Simulation summary

When the gas-phase reaction SnH3(NCO) → SnH2 + HNCO is calculated with transition-state theory on ωB97M(2)//PBE0-D3(BJ) (remark: not checked against measurements), the log10 of the high-pressure-limit unimolecular rate constant k∞ in s⁻¹ at 200 °C is -11.6, the log10 of the high-pressure-limit unimolecular rate constant k∞ in s⁻¹ at 300 °C is -7.2 and the log10 of the high-pressure-limit unimolecular rate constant k∞ in s⁻¹ at 400 °C is -4.1.
When an unsupported 8-cation-layer (101) slab cleaved from ferroelectric o-ZrO$_2$ (Pca21) (spontaneous polarization along c, (1×2) supercell, 1 O²⁻/74 Å² shifted from the − face to the + face) is calculated with r2SCAN+rVV10 (remark: not checked against measurements; the k-mesh can miss a band edge), the ionization potential E$_{vac}$ − E$_{VBM}$ at the positively polarized surface is 6.51 eV, the IP (P⁻ surface) is 6.11 eV, the P+ surface electron affinity is 2.75 eV, the depth of the conduction band minimum below the vacuum level of the negative polar face is 2.35 eV and the theoretical electronic band gap (counting any surface states) is 3.77 eV.